{"formula": "Sb₂Te₃ (antimony tritelluride)", "case": "two-dimensional (2D) nanosheet, biaxial in-plane strain ε = +2%", "xc": "LDA", "ionization potential (IP) [eV]": 5.31}
{"formula": "MoSSe", "sg": "P6₃mc, #186", "case": "(0001) in-plane biaxial strain of +2.25%", "xc": "PBE+D3(BJ)", "lattice constant a [Å]": 3.284, "lattice parameter c [Å]": 12.27, "ρ_calc [g/cm3]": 5.999, "mean nearest-neighbour distance [Å]": 2.460, "shortest Mo nearest-neighbour distance [Å]": 2.421, "longest Mo bond length in the first coordination shell [Å]": 2.539}
{"formula": "Hf₄Hg₃O₁₂Sn", "sg": "Im3̄, #204", "xc": "PBEsol", "direction-averaged hole mass m_h (harmonic mean) [m0]": 1.104}
{"formula": "Cd₂S₂SeZn", "sg": "P3m1, #156", "xc": "HSE06@PBE", "computed minimum direct band gap [eV]": 1.431}